formula & system & method & remark & work function [eV] \\
\hline
VMoTe4 (vanadium molybdenum telluride) & atomically thin sheet, in the WMoTe4 lattice & r²SCAN & doubtful & 5.02 \\
HfTaTe4 (hafnium tantalum telluride) & atomically thin sheet & PBEsol & - & 4.52 \\
WReS4 (tungsten rhenium sulfide) & atomically thin sheet, uniaxial strain of -1% parallel to the shortest primitive vector & PBEsol & - & 4.39 \\
CoVS2Br2 & sheet & HSEsol & doubtful & 5.24 \\
MoReS2Se2 & atomically thin sheet, uniaxially strained in-plane by +3%, normal to a shortest lattice vector & rSCAN & doubtful & 5.01 \\
AuGaSSe & atomically thin sheet & HSEsol & doubtful: this k-mesh is coarse for a metal & 5.57 \\
NbMoSe4 & sheet & PBEsol & - & 5.52 \\
TiVS4 (titanium vanadium sulfide) & atomically thin sheet, in the HfVS4 lattice & LDA & - & 6.01 \\
ordered NbS1.5Se0.5 & atomically thin sheet, +1.2% in-plane biaxial strain & PBEsol & doubtful & 6.03 \\
NbSSe & atomically thin sheet & PBEsol & doubtful & 5.67 \\
ordered SnCdS1.5Te0.5 & atomically thin sheet, in the Sn2Ge2S3Te lattice & rev-vdW-DF2 & doubtful & 4.53 \\
carbon & atomically thin sheet, +1.6% in-plane biaxial strain & PBEsol & doubtful & 4.44 \\